Simulation summary

La2PTe (R3m), neutral Te-on-P antisite (Te(P)), 28-site supercell, all Δμ = 0 relative to the elemental phases / DFT (PBEsol) / E_form 0.2 eV
Hf2TiRh2NiAl3 (Amm2), neutral Rh vacancy (V(Rh)), 27-site supercell, all Δμ = 0 relative to the elemental phases / r²SCAN+SOC (remark: doubtful: it includes the strain energy of another functional's geometry) / E_form 3.3 eV
Nb2Cr3Co (R-3m), neutral Cr-on-Co antisite, 24-atom cell, from the pure elements / DFT (PBEsol) / E_form 0.3 eV
Ti-Mn-Ir-Sn compound TiMnIrSn (F-43m), neutral Ir-on-Sn antisite (Ir(Sn)), 32-site supercell, all Δμ = 0 relative to the elemental phases / LAK (remark: doubtful: it includes the strain energy of another functional's geometry) / E_form -0.8 eV
La5B2N4O2 (P-1), neutral B vacancy (V(B)), 26-site supercell, all Δμ = 0 relative to the elemental phases / DFT-LDA (remark: doubtful: it includes the strain energy of another functional's geometry) / E_form 3.5 eV
magnesium zinc oxide Mg3Zn5O8 (R3m), neutral O vacancy (V(O)) (site 3 of 8), 48-site supercell, all Δμ = 0 relative to the elemental phases / r2SCAN meta-GGA / E_form 6.7 eV
Sc4RhPd2Au (R-3m), neutral Pd-on-Au antisite, 32-atom cell, from the pure elements / SevenNet-0 (machine-learned potential) / E_form -0.2 eV
InBPAs (Pmm2), neutral P-on-B antisite, 32-atom cell, from the pure elements / DFT (PBEsol) / E_form 0.3 eV
TaCu3Zn2 (P4/mmm), neutral Zn-on-Cu antisite (13-fold site), 24-atom cell, from the pure elements / r2SCAN meta-GGA (remark: doubtful) / E_form 0.0 eV
Ru-Cu-Al compound RuCu3Al8 (Pm-3m), neutral Al-on-Cu antisite (Al(Cu)), 24-site supercell, all Δμ = 0 relative to the elemental phases / HSE06 hybrid DFT (remark: doubtful: it includes the strain energy of another functional's geometry) / E_form 0.8 eV
Ga4AlAsSb4 (Cm), neutral Ga vacancy (V(Ga)) (site 2 of 4), 30-site supercell, all Δμ = 0 relative to the elemental phases / r2SCAN meta-GGA / E_form 2.8 eV
lanthanum platinum silicide LaPtSi2 (Cmcm), neutral Si vacancy (V(Si)) (3-fold site), 32-site supercell, all Δμ = 0 relative to the elemental phases / HSE06 hybrid DFT (remark: doubtful: it includes the strain energy of another functional's geometry) / E_form 1.7 eV